Calculated properties

Crystal; Space group; Case; Functional; Remark; Spin-up minus spin-down electron count in the atom's Voronoi cell [electrons]
diamond-cubic Ge; Fd-3m; Cu on Ge's site, at the measured lattice, charge -2, spin 1/2, about Cs symmetry, nucleus: Ge with 4 Ge at 2.45 to 2.46 Å, 4.1 Å from the atom with the most spin, mean of 2 alike; r2SCAN on HSE06 geometries; "probably depends on the cell's size; sensitive to the k-mesh"; 0.029